When a C atom (in C6H15O3Si; bonded to 3 H and C; one of 3 alike) of the adsorbed product of the step O-H* + Si(OEt)4 → O-Si(OEt)3* + EtOH on hydroxyl-terminated α-Al2O3(0001) at a bridging OH coverage of 15.3 nm⁻² (areal coverage of 0.73 per square nanometer) is calculated with r2SCAN ΔSCF on r2SCAN+rVV10 geometries (remark: its lab check passed, but had no case like this; the product may have lower forms), the C 1s XPS peak position on a binding-energy scale zeroed at the adsorbate-free surface's vacuum level and calibrated with one measured line is 289.88 eV.